Computed values

Y6NiRu intermetallic (Pmc2_1) by r²SCAN → plasma energy ħω_p 1.47 eV, r.m.s. Fermi speed 1.40 ×10⁵ m/s, electrical resistivity times electron MFP 34.9 ×10⁻¹⁶ Ω m², ħω_p,min 1.39 eV, highest plasma frequency ω_p in any direction 1.61 eV, ρλ product along the best axis 30.7 ×10⁻¹⁶ Ω m²
Y3Ir2PdIn3 intermetallic (P-62m) by r²SCAN → plasma energy ħω_p 3.86 eV, r.m.s. Fermi speed 4.46 ×10⁵ m/s, electrical resistivity times electron MFP 16.6 ×10⁻¹⁶ Ω m², ħω_p,min 3.05 eV, highest plasma frequency ω_p in any direction 5.11 eV, ρλ product along the best axis 9.81 ×10⁻¹⁶ Ω m²